Simulation summary

When interstitial Pd diffusion in dititanium nitride (Ti2N) [P4_2/mnm] is calculated with optB86b-vdW on r2SCAN geometries (remark: not checked against measurements), the diffusion barrier along [001] is 0.53 eV, the barrier to long-range 3D migration is 2.42 eV and the solution energy at the highest saddle point, relative to bulk Pd is 4.08 eV.
We ran HSE06 on C on O's site next to Ga on Si's site in α-quartz SiO2 [P3221] (in its lowest form at each charge) (remark: the pair may not be bound; the supercell may bias an open shell's anisotropy; depends on the cell's size; not checked against measurements) and found that its minimum principal component of the elastic dipole tensor, charge state -2, Fermi level at the valence band maximum (positive for expansion) is -15.2 eV, its elastic dipole tensor, middle principal component, q = -2, E_F at VBM, positive if the defect expands the lattice is 3.8 eV and its largest eigenvalue of the defect force-dipole tensor at charge -2, with the Fermi level at the valence band edge (positive when the defect expands the lattice) is 7.6 eV.
When BP [F-43m] (in tension along [110], other stresses relaxed) is calculated with PBEsol, the true stress at 1% tensile strain is 3.72 GPa, the true stress at 2.5% tensile strain is 8.92 GPa, the true stress at 5% tensile strain is 16.6 GPa, the true stress at 7.5% tensile strain is 23.2 GPa, the true stress at 10% tensile strain is 28.6 GPa and the true stress at 12.5% tensile strain is 33.0 GPa.
When Co replacing Si in disilicon dinitride oxide (Si2N2O) [Cmc2_1] (M_tot = 4 μ_B at q = -1, M_tot = 3 μ_B at q = -2) is calculated with HISS (remark: such values missed their lab check), the full width at half maximum of the emission band at 0 K for electron capture at charge -1 is 0.59 eV and the luminescence band width at 0 K for capture of a hole by the defect with charge -2 is 0.59 eV.
When wurtzite ZnO:Y with 12.5% cation-site substitution and 6.25% of cation sites vacant for charge compensation (zero external stress, random alloy modelled by one Zn39Y6O48 SQS) is calculated with r²SCAN (remark: the same calculation in r2SCAN+rVV10 missed its lab check), the high-frequency dielectric constant perpendicular to the c axis is 4.11 and the high-frequency dielectric constant parallel to the c axis is 4.19.
When an m-HfO2 (-111) slab in vacuum (P21/c, 6 cation layers) (with 2 H2O taken up on each face, doped with 2 N for O and 1 O vacancy per 44 Å² cell, dopants in the second cation layer) is calculated with r2SCAN+rVV10 (remark: not checked against measurements; sensitive to the arrangement of H), the change in E_vac(dopant side) − E_vac(far side) due to doping is 0.32 eV.
We ran r²SCAN on Ta replacing Hf in HZO (HfZrO4) [Pc] (M_tot = 0 μ_B at q = +1, M_tot = 1 μ_B at q = 0) (remark: this method missed its lab check) and found that its trap level E_t − E_v (+1/0) is 3.94 eV and its donor ionization energy (+1/0) is 0.53 eV.
We ran transition-state theory on PBEsol with r2SCAN+rVV10's prefactor on a single Sb adatom at a close-packed step of Ir(100) (remark: the same calculation in r2SCAN+rVV10 missed its lab check on barriers) and found that its downhill hop rate across the step edge, per path, 25 °C is 5.6e-11 s⁻¹, its downhill hop rate across the step edge, per path, 100 °C is 2e-06 s⁻¹, its downhill hop rate across the step edge, per path, 250 °C is 0.31 s⁻¹ and its downhill hop rate across the step edge, per path, 400 °C is 230 s⁻¹.
When a Hf atom (bonded to 8 O at 2.00 to 2.60 Å; 3.4 Å from the defect's centre; 3.0 Å into the amorphous HfO2 from the interface) at an O vacancy with added N (charge +5; 0.3 Å into the amorphous HfO2 from the interface) in a stack of a-HfO2/a-InGa3Zn2O8 stack is calculated with PBEsol ΔSCF on HSE06 geometries (remark: atoms' shifts narrowly missed their lab check; one small model of the interface; includes a wider rearrangement of the stack; atoms move off their sites; the frozen core made Hf's shifts 21% too large in test molecules), the ΔBE (Hf 4f, same atom, with defect minus without) is 0.55 eV, the Hf 4f initial-state shift referenced to the same atom without the defect is 0.59 eV and the final-state relaxation contribution to the Hf 4f BE shift vs. the same atom with no defect is -0.04 eV.
We ran PBE0-D3(BJ)//ωB97X-D3(BJ) on the gas-phase dissociative electron attachment e⁻ + Hf(vinyl)(NMe2)3 → Hf(NMe2)3 + C2H3⁻ (remark: not checked against measurements) and found that its 0 K thermochemical threshold energy is 3.24 eV.
We ran LAK on r2SCAN geometries on an O atom (bonded to 3 In; 2.88 Å from the defect) at interstitial H (charge -1; as H on metal; nearest metals In at 1.8 Å, In at 3.1 Å, In at 3.4 Å, In at 3.5 Å and In at 3.5 Å) in amorphous In-Ga-Zn oxide (In:Ga:Zn = 4:1:1) (remark: such values missed their lab check; a learned potential made the glass; usually not the lowest form at this charge) and found that its nuclear quadrupole coupling constant C_Q of ¹⁷O is 4.76 MHz.
When ruthenium (Ru) [Fm-3m] (biaxial tension, ε_xx = ε_yy, σ_zz = 0, z ⊥ (100)) is calculated with r²SCAN (remark: run without spin, though a magnetic state lies lower at the highest stress; past the first instability in r2SCAN), the ε_zz at ε_xx = ε_yy = 13% is -12.9 % and the ε_zz at ε_xx = ε_yy = 14% is -22.6 %.